Calculated properties

| formula | symmetry | system | theory | remark | result |
|---|---|---|---|---|---|
| PbSi3C4 | P3m1 | iron on the silicon site (site 3 of 3), 1/12 substitution | PBE0 | doubtful: the moment doesn't fit the electron count, so bands are partly filled on this k-mesh | computed gap between filled and empty levels 0.000 eV; net spin moment of the cell 2.5 μB; largest spin moment on one atom 2.367 μB |
| ordered InAs0.25P0.75 | P-43m | tin on the arsenic site, 1/4 substitution | PBEsol+D3 | - | computed gap between filled and empty levels 0.000 eV |
| Ga4CdAs4Se | Cm | - | PBE | - | computed gap between filled and empty levels 0.015 eV |
| LiNbO2 | Cmcm | N substituting for O, under -1% of biaxial strain in the (11-20) plane, 25% N | PBEsol | - | computed gap between filled and empty levels 0.000 eV |
| Al2In2AsPSb2 | Pmm2 | tin on the aluminum site (next to 2 P and 2 Sb), Sn doping level: 25% | PBE | - | computed gap between filled and empty levels 0.000 eV |
| laitakarite (Bi4Se3) | - | - | PBE+D3(BJ) | - | computed gap between filled and empty levels 0.050 eV |
| Sb2Se2Te | R3m | Bi substituting for Te, under +2% of biaxial strain in the (0001) plane, 25% Bi | PBE+D3(BJ) | - | computed gap between filled and empty levels 0.000 eV |
| SnHfS4 | P-3m1 | niobium on the hafnium site, 1/4 substitution | B3LYP | - | computed gap between filled and empty levels 0.000 eV |
| SnZnCTe | I2_12_12_1 | antimony on the tin site, 25% Sb doping, -1% biaxial strain in the (001) plane ({001} in the parent tetragonal cell) | PBE+D3(BJ) | - | computed gap between filled and empty levels 0.000 eV |
| 2H-MoS2 | P6_3/mmc | neutral molybdenum on the sulfur site, calculated in a cell of 24 atoms | rev-vdW-DF2 | - | computed gap between filled and empty levels 0.000 eV |
| 4H-Ge | P63/mmc | neutral H interstitial, 32-atom cell | r2SCAN | - | computed gap between filled and empty levels 0.000 eV |
| ordered Si0.5Sn0.25Ge0.25 | Pmm2 | neutral vacant silicon site (next to 4 Sn), calculated in a cell of 24 atoms | r2SCAN | - | computed gap between filled and empty levels 0.000 eV |
| Te | C2 | substitutional antimony dopant (site 2 of 2), doped at 1 in 24, biaxially strained by +1.5% in the (11-20) plane | LDA | - | computed gap between filled and empty levels 0.000 eV |
| In4P2AsSb | P-42m | silicon on the antimony site, 1/4 substitution | vdW-DF-cx | - | computed gap between filled and empty levels 0.000 eV |
| HgCdSeTe | R3m | antimony on the selenium site, 1/7 substitution | HSE03 | - | computed gap between filled and empty levels 0.000 eV; largest spin moment on one atom 0.287 μB |
| MoCrS4 | P-6m2 | - | rVV10 | - | computed gap between filled and empty levels 0.154 eV |